Computed values

| Compound | System | Theory | Remark | Impurity segregation energy with respect to a substitutional lattice site in bulk CuAl2 (negative if bound) [eV] |
|---|---|---|---|---|
| Mo substituting for Cu at the (211) twin boundary in θ-CuAl2 | substituting for Cu 0.7 Å from the boundary plane, one solute atom per 0.74 nm² | r²SCAN | not checked against measurements | -0.42 |